Calculations on an In atom (neighbours O at 2.05, 2.13, 2.16, 2.17 and 2.37 Å; H at 1.93 Å; nearest metal In at 3.03 Å; 1.93 Å from the defect) at interstitial H (charge -1; as H on metal; nearest metals In at 1.9 Å, In at 2.0 Å, In at 2.9 Å, In at 3.0 Å and In at 3.2 Å) in a-In₂O₃ with HSE06 on r2SCAN geometries (remark: such values missed their lab check, which had only other elements; a learned potential made the glass; usually not the lowest form at this charge) yield a nuclear quadrupole interaction constant C_Q(¹¹⁵In) of 262 MHz and a quadrupolar asymmetry parameter ηQ of 0.73.

Calculations on an In atom (bonded to 6 O; 2.85 Å from the defect) at an O vacancy holding two H (charge 0; as two H on metals; the missing O was bonded to 2 In, 1 Ga and 1 Zn; nearest metals Ga at 1.7 Å, Zn at 2.1 Å, In at 2.5 Å, In at 2.8 Å and Ga at 2.9 Å) in amorphous InGaZnO4 of low density (5.53 g/cm³) with r2SCAN (remark: such values missed their lab check, which had only other elements; a learned potential made the glass) yield a nuclear quadrupole interaction constant C_Q(¹¹⁵In) of 151 MHz and a quadrupolar asymmetry parameter ηQ of 0.75.

With r2SCAN, we obtain for an In atom (bonded to 6 O at 2.08 to 2.46 Å) in In-Ga-Zn oxide (amorphous, 10:1:1 metal atomic ratio) (defect-free, melt-quenched sample 3) (remark: such values missed their lab check, which had only other elements; a learned potential made the glass) a nuclear quadrupole interaction constant C_Q(¹¹⁵In) of -289 MHz and a quadrupolar asymmetry parameter ηQ of 0.64.

Calculations on an In atom (bonded to 6 O; 2.60 Å from the defect) at interstitial H (charge -1; as a hydroxyl; nearest metals In at 2.6 Å, In at 2.8 Å, Zn at 2.8 Å, In at 2.9 Å and Zn at 3.0 Å) in In-Ga-Zn oxide (amorphous, 4:2:3 metal atomic ratio) with r2SCAN (remark: such values missed their lab check, which had only other elements; a learned potential made the glass; it may ionize in a larger cell; metals trap two of the electrons, and in HSE06 such forms are almost never as stable as charge +1) yield a nuclear quadrupole interaction constant C_Q(¹¹⁵In) of 195 MHz and a quadrupolar asymmetry parameter ηQ of 0.75.